First-principles data

Q: What does diffusion Monte Carlo on cohesion (with LDA's fixed nodes) give for beryllium arsenide (Be3As2) in I41/acd?
A: The DMC atomization energy per atom is 3.25 eV per atom.

Q: What does r²SCAN+rVV10 give for thallium monochloride (TlCl) in P4/nmm?
A: The D_calc is 6.36 g/cm3 and the cohesive energy Ec is 3.01 eV per atom.
Measurements on TlCl (CsCl type (B2), Pm-3m) find a density of 7 g/cm³. Measurements on TlCl (Pm-3m) find a cohesive energy of 121.7 kcal/mol.

Q: What does r²SCAN+rVV10 give for bismuth sulphide (Bi2S3) in R-3m?
A: The calculated Eg^dir is 0.98 eV.
Experimentally, Bi2S3 (Pnma) has a smallest direct gap of 1.7 eV (electrodeposited film).

Task: estimate the r²SCAN+rVV10 result for BaCrO3 in P63/mmc (remark: the magnetic order is undecided).
Answer: maximum local moment m_max 1.66 μB

Task: estimate the r2SCAN result for Na3AsF6 in C2/m.
Answer: static εr 5

Q: What does r²SCAN+U give for NaFe11O17 in R3m?
A: The ΔHf is -1.7 eV per atom.

Q: What does r2SCAN give for sodium lanthanum oxide (NaLaO2) in R-3m?
A: The cell volume per atom is 20 Å^3/atom.

Q: What does r2SCAN give for NaVCl3 in Cmcm?
A: The ΔHf is -1.8 eV per atom.